First-principles data

HSE06-D3//r2SCAN+rVV10 predicts that AuMe3(PMe3) adsorbed on α-cristobalite SiO2(101) with 4.9 single silanols per nm² (0.61 intact molecules per nm²) (remark: the same calculation in r2SCAN+rVV10 missed its lab check) has an adsorption energy (negative if bound) of -1.08 eV.